Calculated properties

At the rev-vdW-DF2//r²SCAN+rVV10 level, the reaction Hf* + 4 F* + 2 CH3CN(g) → Hf vacancy + HfF4(CH3CN)2(g) at a top Hf atom (originally bonded to already come out onto the surface, 6.3 Å from its site, and has 6 F) on F-covered monoclinic HfO2(-111), 18.3 F atoms/nm² (reconstructed surface, 1.31 nm² cell) (remark: not checked against measurements; the surface has many rebuilt forms, and lower ones may exist; the surface is metastable, as it has a lower form) shows an overall reaction energy, normalised to the number of atoms removed of 1.07 eV. At the HISS level, a Ge dangling bond (backed by three Ge) near the interface of GeO2 on Ge(001) (1.4 Å into the Ge from interface 2) (remark: one site in one model; the same calculation in HSE06 failed its lab check on Si and SiC) shows a U_eff (q = 0) of 0.65 eV. At the rev-vdW-DF2 level, the reaction MoO(NH2)Cl2* → MoO(NH)Cl2* + H* on Mo/N-terminated β-Mo2N(001) shows a N–H distance in the transition state, breaking bond of 1.43 Å, a ν‡ (magnitude of the imaginary frequency, fixed slab) of 1350 1/cm, a net Bader charge of the adsorbate at the transition state of -1.48 e and a ZPE difference between transition state and initial state of -0.22 eV. According to PBEsol ΔSCF on r²SCAN+rVV10 geometries, a Si atom (bonded to O and 3 C) of intact adsorbed SiMe3(OMe) on adsorbate-free (111) surface of CoSi2 with Si/Co/Si as its top three atomic layers (surface coverage 0.91 nm⁻²) (remark: not checked against measurements; the hole is probably overscreened in this small cell) has a core-level Si 2p3/2 binding-energy shift (relative to Si bonded to O and 3 C in gaseous SiMe3(OMe), after adding the adsorbate-free surface's work function) of 0.41 eV. At the rev-vdW-DF2 level, P2 adsorbed on Al-terminated γ-TiAl(110) (remark: this method missed its lab check) shows an energy of formation from PH3(g) and H2(g) of -3.16 eV. At the rev-vdW-DF2 level, atomic Cl adsorbed on Co/Si-terminated CoSi(100) precovered with 8.5 Cl per nm² (slab cell with a surface area of 1.17 nm²) (remark: the surface itself rearranges; the layer rearranges into a higher form than its reference, and a lower one may exist) shows a total net Bader charge summed over the adsorbate atoms of -0.60 e, a ΔΦ_ads of 0.15 eV and a highest harmonic vibrational frequency of the adsorbate of 262 1/cm. At the DFT-HSE06 level, a defect pair of nitrogen in an interstitial position and substitutional fluorine on the carbon site (N(i)–F(C)) in 4H-CSi (4H polytype, charge +1, spin 1/2, on the hexagonal site of C, about Cs symmetry, nucleus: Si with 1 N at 1.78 Å and 3 C at 1.86 to 1.87 Å, 1.78 Å from the atom with the most spin) (remark: a lower, rearranged state exists; the isotropic part lacks core polarization) shows a weakest principal silicon-29 hyperfine coupling of 21.9 MHz, a ²⁹Si hyperfine parameter A2 (principal values ordered by magnitude) of 22.0 MHz and a largest-magnitude principal component of A(²⁹Si) of 22.7 MHz. At the r²SCAN-D4/SMD//B3LYP-D4 level, the attack of an F⁻ ion on GeH(GeH3)F–H (a cluster mimicking germanium) with Ge–H bond cleavage under aqueous conditions (3 extra explicit H2O, [etchant] = 1 M, associative pathway) (remark: this method missed its lab check; a lower path may exist; ωB97M-V's barriers for Ge and SiGe are far above those from measured etch rates) shows a Gibbs free energy barrier at 25 °C (largest rise from the reactants or any preceding minimum) of 139.7 kJ mol⁻¹ and a log₁₀(k_TST/s⁻¹) per bond (25 °C, [etchant] = 1 M) of -11.7. According to scalar-relativistic r²SCAN, a single gas-phase pair of neutral Ar and Cs atoms (lowest-energy electronic solution found, head-on encounter, energy as ECM) (remark: not checked against measurements) has a distance of closest approach at 1 eV of 2.641 Å, a distance of closest approach at 3 eV of 2.311 Å, a distance of closest approach at 10 eV of 1.927 Å, a distance of closest approach at 30 eV of 1.563 Å, a distance of closest approach at 100 eV of 1.186 Å and a distance of closest approach at 300 eV of 0.874 Å. At the ωB97M-V/SMD//B3LYP-D4 with 12 explicit outer waters level, [Co(C4H4O6)(H2O)4]⁺ in aqueous solution (octahedral, singlet, ligand bound by 1 alcohol O and 1 carboxyl O, protonated at alcohol O and carboxyl O; ligand, in any protonation state: L-tartrate) shows a total charge on the outer waters from IAO population analysis of 0.44 e. At the DFT-r2SCAN level, substitutional gold on the silicon site (Au(Si)) in low quartz (O2Si) (charge -1, atom: O with 1 Si at 1.60 Å and 1 Au at 1.95 Å, 1.9 Å from the defect) shows an O Bader charge q (ground state) of -1.29 e and a change in O Bader charge relative to the perfect crystal of 0.33 e. According to DFT-r2SCAN, an O atom (bonded to 3 In and 1 Ga; 2.47 Å from the defect) at interstitial H (charge -1; as H on metal; nearest metals In at 1.9 Å, Zn at 1.9 Å, In at 2.3 Å, Ga at 3.1 Å and In at 3.3 Å) in InGaZnO4 in a low-density amorphous state at 4.75 g/cm³ (remark: not checked against measurements; a learned potential made the glass; usually not the lowest form at this charge; includes a lasting rearrangement of the glass; without the cell's charged background, about 0.2 eV higher per unit of positive charge; with the core hole its sign may differ) has an O 1s binding energy shift without final-state effects, relative to the O average in the defect-free film of 0.02 eV and an initial-state O 1s core-level shift (CLS) from the same atom's binding energy in the pristine structure of 0.03 eV.